First-principles data

Formula  System  Functional  Remark  Elastic constant C44 [GPa]  Elastic constant C55 [GPa]  Elastic constant C66 [GPa]
charge-compensated La/Ga co-doped polar orthorhombic ZrO2 (Pca2_1) with La on 6.25% and Ga on 6.25% of cation sites and vacancies on 3.12% of O sites  σ = 0, Zr28La2Ga2O62 SQS (one configuration), monodomain, direction 1 = longest axis, direction 3 = +P defined from the fluorite structure  HSE  not checked against measurements; the polar phase is strongly distorted  55  35  64